When Ti at the Σ3 (111)[1-10] symmetric tilt grain boundary in bcc Mo (substituting for Mo, 2.91 solute atoms per nm²) is calculated with DFT (r2SCAN) (remark: the solute's site lies off the boundary plane), the minimum Ti-Mo distance is 2.68 Å, the QTAIM (Bader) atomic charge of the Ti solute is 1.20 e and the solute-induced expansion normal to the boundary (relative to the clean boundary) is 0.00 Å.